rhombohedral Al2 Bi1 O6 Sc1 (R3), +1.6% axial strain in the [1-100] direction | GLLB-SC | computed E$_{g}$ (direct): 5.191 eV
As2I2F11 (C2) | DFT (LDA) | near-Fermi-level density of states (DOS, window half-width ≈ 0.4 eV): 0.147 states/eV per atom
cubic Cu3 Mg3 P4 (P-43m) | PET-OMAD-S (machine-learned potential) | wavenumber of the lowest-lying optical phonon at the Brillouin zone centre (negative if imaginary): -29.08 cm-1
Ga1 In1 Te2, freestanding sheet | PET-OMat-S (machine-learned potential) | mean 2D Young's modulus: 43.69 N/m